DFT results

formula; symmetry; method; result
InNpCl5; C2/c; r2SCAN+U; "unsigned on-site spin magnetic moment (Np, w/ SOC) 2.72 μB; net μ_spin (SOC) 2.87 μB per formula unit"
CrAl2S4; Fd-3m, no. 227; r2SCAN; "Al magnetic moment 0.04 μB; Cr magnetic moment 3.27 μB"